* bilayer of MoSSe (Se-Mo-S from the bottom) on WSe2 sliding from AbA BcB to AbA CaC stacking, stacking order: bottom → top, anions: uppercase, in-plane lattices: strained to match: optB86b-vdW (remark: not checked against measurements; sensitive to the choice of valence shells) interlayer binding energy (in AbA BcB stacking) 24.66 meV/Å², sliding barrier (out of AbA BcB stacking) 15.46 meV per unit cell, sliding barrier per area (out of AbA BcB stacking) 1.679 meV/Å², energy barrier along the sliding pathway from the AbA CaC-stacked structure 15.07 meV per unit cell, peak interlayer shear stress (out of AbA BcB stacking) 450 MPa
* HfSe2 bilayer with antiparallel layers shifting laterally from AbC AcB to AbC BaC stacking order, in-plane lattice strained -4% along both axes, site letters run upward, cations lowercase and anions uppercase: rev-vdW-DF2 (remark: not checked against measurements; rough, as the gap is nearly or fully closed; sensitive to the choice of valence shells) interlayer binding energy 20.66 meV/Å², potential energy barrier for sliding one layer over the other 12.04 meV per unit cell, barrier height per unit area along the sliding path 1.082 meV/Å², maximum interfacial shear stress between the sliding layers 261 MPa
* a 5-layer stack of BN in Ab Bc Ab Ba Cb stacking, sites lettered from the bottom, anions in capitals: DFT (LDA) (remark: not checked against measurements; the LDA lacks long-range dispersion) interlayer binding energy per interface 10.22 meV/Å²
* a bilayer of MoSSe (Se-Mo-S from the bottom) on MoSe2 sliding from AbA BcB to AbA CaC stacking, sites lettered from the bottom, anions in capitals, strained to a common lattice: optB86b-vdW (remark: not checked against measurements; sensitive to the choice of valence shells) interlayer binding energy Eb (AbA CaC stacking) 24.77 meV/Å², energy barrier along the sliding pathway from the AbA CaC-stacked structure 16.13 meV per unit cell, area-normalised barrier to interlayer sliding from AbA CaC stacking 1.756 meV/Å², sliding barrier (out of AbA BcB stacking) 15.23 meV per unit cell, interlayer τ_max (sliding from AbA CaC) 469 MPa
* ZrSe2 bilayer with antiparallel layers shifting laterally from AbC AcB to AbC BaC stacking order, in-plane lattice strained +2% along both axes, site letters run upward, cations lowercase and anions uppercase: optB86b-vdW (remark: not checked against measurements; sensitive to the choice of valence shells) interlayer binding energy 20.63 meV/Å², potential energy barrier for sliding one layer over the other 13.57 meV per unit cell, barrier height per unit area along the sliding path 1.064 meV/Å², maximum interfacial shear stress between the sliding layers 242 MPa
* stack of α-In2Se3 (fourfold side down), α-In2Se3 (fourfold side down) and α-In2Se3 (fourfold side up) (bottom to top) in AbBcA CbBaC AcBbA stacking, anion positions in capital letters, lowest atomic plane first: r2SCAN+rVV10 (remark: not checked against measurements; rough, as the gap is nearly or fully closed) interlayer binding energy per interface 15.85 meV/Å², potential step (top vacuum minus bottom vacuum) -1077.4 mV, out-of-plane 2D polarization (positive upward) -9.540 pC/m
* 5-layer stack of MoS2 in AbA BcB CaC AcA CbC stacking, anion positions in capital letters, lowest atomic plane first: DFT (LDA) (remark: not checked against measurements; the LDA lacks long-range dispersion) interlayer binding energy per interface 12.66 meV/Å²
* 5-layer stack of WSe2 in AbA CaC AbA BcB CaC stacking, anion positions in capital letters, lowest atomic plane first: DFT (LDA) (remark: not checked against measurements; the LDA lacks long-range dispersion) interlayer binding energy per interface 12.44 meV/Å²
* a 5-layer stack of WS2 in AbA BaB AbA BaB AbA stacking, sites lettered from the bottom, anions in capitals: DFT (LDA) (remark: not checked against measurements; the LDA lacks long-range dispersion) interlayer binding energy per interface 12.67 meV/Å²
* bilayer of α-In2Se3-type Ga2S3 (fourfold side down) sliding from AbBcA BaAcB to AbBcA CbBaC stacking, anion positions in capital letters, lowest atomic plane first: rev-vdW-DF2 (remark: not checked against measurements; sensitive to the choice of valence shells) interlayer binding energy (in AbBcA BaAcB stacking) 16.54 meV/Å², peak interlayer shear stress (out of AbBcA BaAcB stacking) 315 MPa
* 2D heterojunction of monolayer ZrSe2 and polar α-In2Se3-structured monolayer In2S3, 1×1/1×1 interface, polar sheet strained to commensurability, its P toward ZrSe2, contact on its CN = 4 side: r2SCAN+rVV10 (remark: not checked against measurements) interlayer binding energy 16.56 meV/Å², van der Waals gap (distance between facing atomic planes) 3.050 Å, areal density of electrons transferred from the polar layer to ZrSe2 0.05 ×10¹² cm⁻²
* 2D heterojunction of monolayer PtS2 and polar α-In2Se3-structured monolayer Ga2S3, 1×1/1×1 interface, polar sheet strained to commensurability, its P toward PtS2, contact on its CN = 4 side: r2SCAN+rVV10 (remark: not checked against measurements) interlayer binding energy 17.27 meV/Å², van der Waals gap (distance between facing atomic planes) 3.070 Å, electrostatic potential step ΔV (upper minus lower vacuum) 1.439 V, areal density of electrons transferred from the polar layer to PtS2 5.77 ×10¹² cm⁻²
* 4-layer stack of WSi2N4 in AbBcBbA BcCaCcB CaAbAaC AbBcBbA stacking, anion positions in capital letters, lowest atomic plane first: DFT (LDA) (remark: not checked against measurements; the LDA lacks long-range dispersion) interlayer binding energy per interface 9.83 meV/Å²
* single-layer GaS topped by a parallel SnS2 monolayer that slides to take the stacking sequence from AbbA BcA to AbbA CaB, stacking order: bottom → top, anions: uppercase, in-plane lattices: strained to match: optB86b-vdW (remark: not checked against measurements; sensitive to the choice of valence shells) interlayer binding energy (in AbbA BcA stacking) 19.39 meV/Å², sliding barrier (out of AbbA BcA stacking) 15.77 meV per unit cell, sliding barrier per area (out of AbbA BcA stacking) 1.384 meV/Å², sliding barrier (out of AbbA CaB stacking) 12.73 meV per unit cell, peak interlayer shear stress (out of AbbA BcA stacking) 313 MPa
* bilayer of H-MoSTe (S-Mo-Te from the bottom) on MoSe2 sliding from AbA BaB to AbA CbC stacking, stacking order: bottom → top, anions: uppercase, in-plane lattices: strained to match: rev-vdW-DF2 (remark: not checked against measurements; sensitive to the choice of valence shells) interlayer binding energy Eb (AbA BaB stacking) 22.63 meV/Å², energy barrier along the sliding pathway from the AbA BaB-stacked structure 19.31 meV per unit cell, area-normalised barrier to interlayer sliding from AbA BaB stacking 2.026 meV/Å², sliding energy barrier from AbA CbC stacking 11.77 meV per unit cell, interlayer τ_max (sliding from AbA BaB) 472 MPa
* a bilayer of WSSe (S-W-Se from the bottom) on MoSSe (S-Mo-Se from the bottom) sliding from AbA BaB to AbA CbC stacking, sites lettered from the bottom, anions in capitals, strained to a common lattice: rev-vdW-DF2 (remark: not checked against measurements; sensitive to the choice of valence shells) interlayer binding energy Eb (AbA BaB stacking) 22.73 meV/Å², energy barrier along the sliding pathway from the AbA BaB-stacked structure 25.43 meV per unit cell, area-normalised barrier to interlayer sliding from AbA BaB stacking 2.813 meV/Å², sliding energy barrier from AbA CbC stacking 4.53 meV per unit cell, interlayer τ_max (sliding from AbA BaB) 604 MPa
* single-layer GaSe topped by a parallel ZrSe2 monolayer that slides to take the stacking sequence from AbbA BcA to AbbA CaB, stacking order: bottom → top, anions: uppercase, in-plane lattices: strained to match: optB86b-vdW (remark: not checked against measurements; sensitive to the choice of valence shells) interlayer binding energy (in AbbA BcA stacking) 20.83 meV/Å², sliding barrier (out of AbbA BcA stacking) 22.82 meV per unit cell, sliding barrier per area (out of AbbA BcA stacking) 1.855 meV/Å², sliding barrier (out of AbbA CaB stacking) 7.04 meV per unit cell, peak interlayer shear stress (out of AbbA BcA stacking) 365 MPa
* monolayer GaSe-type AlS on a polar monolayer of CuInP2S6, √3×√3 on 1×1 cells, rotated by 30°, the polar layer strained to fit, the polar layer's dipole away from GaSe-type AlS, which lies on its side without the Cu: rev-vdW-DF2 (remark: not checked against measurements) interlayer binding energy 16.47 meV/Å², van der Waals gap (distance between facing atomic planes) 3.170 Å, electrostatic potential step ΔV (upper minus lower vacuum) -0.401 V
* 4-layer stack of InSe in AbbA CaaC AbbA BaaB stacking, anion positions in capital letters, lowest atomic plane first: r2SCAN+rVV10 (remark: not checked against measurements) interlayer binding energy per interface 14.86 meV/Å², potential step (top vacuum minus bottom vacuum) -0.4 mV, out-of-plane 2D polarization (positive upward) -0.004 pC/m
* a 3-layer stack of H-MoTe2 in AbA CaC AcA stacking, sites lettered from the bottom, anions in capitals: r2SCAN+rVV10 (remark: not checked against measurements) interlayer binding energy per interface 21.95 meV/Å², potential step (top vacuum minus bottom vacuum) 51.9 mV, out-of-plane 2D polarization (positive upward) 0.460 pC/m
* monolayer ZrSe2 on a polar monolayer of α-In2Se3-type Ga2Se3, 1×1 on 1×1 cells, the polar layer strained to fit, the polar layer's dipole towards ZrSe2, which lies on its fourfold side: optB86b-vdW (remark: not checked against measurements; rough, as the gap is nearly or fully closed) interlayer binding energy 22.00 meV/Å², van der Waals gap (distance between facing atomic planes) 3.040 Å
* monolayer PtS2 sliding on monolayer HfS2 from the antiparallel AbC AcB to the antiparallel AbC BaC configuration, stacking order: bottom → top, anions: uppercase, in-plane lattices: strained to match: rev-vdW-DF2 (remark: not checked against measurements; sensitive to the choice of valence shells) interlayer binding energy (in AbC AcB stacking) 19.10 meV/Å², sliding barrier (out of AbC AcB stacking) 20.48 meV per unit cell, sliding barrier per area (out of AbC AcB stacking) 1.845 meV/Å², sliding barrier (out of AbC BaC stacking) 10.30 meV per unit cell, peak interlayer shear stress (out of AbC AcB stacking) 400 MPa
* GaSe-like AlS monolayer supported by a monolayer of polar α-phase In2Se3, 2×2 on √3×√3 cells, rotated by 30°, the polar layer strained to fit, the polar layer's dipole towards GaSe-type AlS, which lies on its fourfold side: rev-vdW-DF2 (remark: not checked against measurements) interlayer binding energy 12.81 meV/Å², van der Waals gap (distance between facing atomic planes) 3.400 Å, electrostatic potential step ΔV (upper minus lower vacuum) 1.193 V
* HfS2 bilayer with antiparallel layers shifting laterally from AbC AcB to AbC BaC stacking order, anion positions in capital letters, lowest atomic plane first: rev-vdW-DF2 (remark: not checked against measurements; sensitive to the choice of valence shells) interlayer binding energy 17.81 meV/Å², potential energy barrier for sliding one layer over the other 11.74 meV per unit cell, barrier height per unit area along the sliding path 1.036 meV/Å², maximum interfacial shear stress between the sliding layers 250 MPa